wurtzite-type Zn$_{0.67}$Mg$_{0.33}$O(0001) capacitor with Al-terminated IrAl(001) electrodes at zero bias, 8 cation planes thick, ordered alloy with zigzag chains of the rarer cation, CsCl-type IrAl strained to fit the film, single domain by r²SCAN+rVV10 (remark: not checked against measurements) -> lower principal value of the electrode's lattice-mismatch strain when fitted to the film (positive if stretched) -6.2 %, first principal strain ε$_1$ of the electrode lattice-matched to the film (tension positive) -2.5 %
shorted capacitor of (0001)-oriented wurtzite-type GaN with (001)-oriented, MoO$_2$-terminated SrMoO$_3$ electrodes, 8 cation planes thick, cubic perovskite SrMoO3 strained to fit the film, abrupt single-domain model by r²SCAN+rVV10 (remark: not checked against measurements) -> lower principal value of the electrode's lattice-mismatch strain when fitted to the film (positive if stretched) -2.1 %, first principal strain ε$_1$ of the electrode lattice-matched to the film (tension positive) 1.7 %
wurtzite-type Zn$_{0.67}$Mg$_{0.33}$O(0001) capacitor with N-terminated ZrN(111) electrodes at zero bias, 8 cation planes thick, ordered alloy with zigzag chains of the rarer cation, rock-salt ZrN strained to fit the film, abrupt single-domain model by r²SCAN+rVV10 (remark: not checked against measurements) -> lower principal value of the electrode's lattice-mismatch strain when fitted to the film (positive if stretched) 0.0 %, first principal strain ε$_1$ of the electrode lattice-matched to the film (tension positive) 0.1 %
(001)-oriented polar orthorhombic ZrO$_2$ (space group Pca2_1) between short-circuited (0001)-oriented hafnium electrodes, 8 cation planes thick, hcp Hf strained to fit the film, abrupt single-domain model, polarization counted from cubic fluorite by r²SCAN+rVV10 (remark: not checked against measurements) -> lower principal value of the electrode's lattice-mismatch strain when fitted to the film (positive if stretched) -4.7 %, first principal strain ε$_1$ of the electrode lattice-matched to the film (tension positive) -4.4 %